First-principles data

CdTeMoO₆ [P2₁2₁2]
functional: rVV10
formation energy: -1.66 eV/atom

iron cobalt sulfide Fe₃CoS₆ [R3̄]
functional: DFT (PBEsol)
calculated band gap: 0.00 eV

Sn₄GeTe₅ [I4]
functional: hybrid DFT (HSE06)
calculated band gap: 0.72 eV

Pb3Sn2Se5 [I4/mmm], +1% biaxial strain in the (001) plane, other dimensions held
functional: DFT (r2SCAN)
energy relative to the unstrained cell: 2.339 meV/atom
mean in-plane stress, positive in tension: 1.331 GPa

palladium platinum copper oxide PdPtCu₂O₄ [P2/m], -3% uniaxial strain along [001], other dimensions held
functional: DFT (r2SCAN)
remark: doubtful
energy relative to the unstrained cell: 16.86 meV/atom

calcium bismuth indium sulfide Ca₂BiInS₅ [Cmc2₁], at 6 GPa
functional: DFT (PBEsol)
volume: 20.7 Å³/atom

magnesium mercury sulfide MgHg₃S₄ [R3m], +4.5% biaxial strain in the (11-20) plane, other dimensions held
functional: SevenNet-0 (machine-learned potential)
energy relative to the unstrained cell: 32.58 meV/atom
mean in-plane stress, positive in tension: 4.083 GPa

Mn₆CN₂ [P3̄1m], at 5 GPa
functional: hybrid DFT (HSE06)
density of states within about 0.2 eV of the Fermi level: 0.391 states/eV per atom
spin polarisation near the Fermi level: -19.11 %
largest spin moment on one atom: 3.369 μB